Simulation summary

Q: What does r²SCAN+SOC give for a strontium-on-lanthanum substitution (next to 4 Al and 4 Mg) in MgLa₃Al₂ (space group No. 164) (substituted fraction x = 1/18)?
A: The substitutional energy is 0.5 eV.

Task: estimate the DFT (r2SCAN) result for Mg2STe (space group I-42d).
Answer: elastic stiffness constant C44 25.77 GPa, Poisson's ratio ν_H in the Hill approximation 0.340, longitudinal sound velocity v_l (polycrystalline) 4.760 km/s, aggregate shear-wave velocity V_S 2.344 km/s and θ_D from elastic constants 259.4 K

Q: What does SevenNet-0 (machine-learned potential) give for a nitrogen-on-oxygen substitution (site 2 of 3) in Y₄S₃O₄ (space group No. 38) (substituted fraction x = 1/12)?
A: The substitutional energy is 4.9 eV.

Task: estimate the rVV10 result for CdSn₂I₆ (space group No. 12).
Answer: lowest ω_opt(Γ) (< 0 if imaginary) 18.82 cm-1

Task: estimate the PET-OMat-S (machine-learned potential) result for Y₃Ga₂Sn₂ (space group No. 12).
Answer: compression modulus 63 GPa

Task: estimate the DFT (r2SCAN) result for Zn substituting for Al (next to 4 P) in Al4NP3 (space group Amm2) (1 in 24).
Answer: substitutional energy 1.7 eV

Task: estimate the DFT (LDA) result for a tin-on-phosphorus substitution (site 1 of 2) in ZnP₂ (space group No. 33) (substituted fraction x = 1/16).
Answer: calculated ε(lowest unoccupied) − ε(highest occupied) 0.000 eV

Q: What does SCAN give for Ag2Al2SSe3 (space group C2) (remark: doubtful: it includes the strain energy of another functional's geometry)?
A: The ΔH_f is -0.8 eV/atom.